DFT results

BFO (Pm, monoclinic) by r2SCAN+U => hole mass (along a) 0.80 m_e, hole mass (along b) 1.3 m_e, hole mass (normal to the ab plane) 5.8 m_e
MgNiBN (P4/nmm) by r²SCAN => reflectance (450 nm) 43 %, reflectance (550 nm) 43 %, reflectance (633 nm) 41 %, reflectance (650 nm) 40 %
Sr3LaAl3TaO12 (Cmmm, orthorhombic) by r²SCAN => electrons per atom (filled shells, La 5d) 1.1, band centre from the Fermi level (filled shells, La 5d) -2.64 eV, electrons per atom (filled shells, La 4f) 0.2, band centre from the Fermi level (filled shells, La 4f) -1.62 eV, electrons per atom (filled shells, Al 3p) 0.7, band centre from the Fermi level (filled shells, Al 3p) -3.82 eV
Al2VBr8 (C2/m) by HSE06 => calculated band gap 4.13 eV
Sr2MnRh4Ge3 (P-4m2, tetragonal) by r²SCAN => resistivity times mean free path along worst axis 29.7 ×10⁻¹⁶ Ω m²
InGa2TiBr6 (P-1, triclinic) by r2SCAN+U+rVV10 => electron effective mass 2.90 m_e
TlLa(SO4)2 (R-3m, rhombohedral) by r²SCAN => hole mass (in the ab plane) 2.0 m_e, hole mass (along c) 47 m_e
Cs3Ca(AsO4)2 (C2/m) by r2SCAN shifted to the HSE06 gap => refractive index at long wavelengths 1.99, electronic permittivity 3.96, birefringence at long wavelengths 0.724, birefringence at 589 nm 1.264, onset of direct absorption at 1 per μm 1.51 eV, calculated onset above band gap 0.00 eV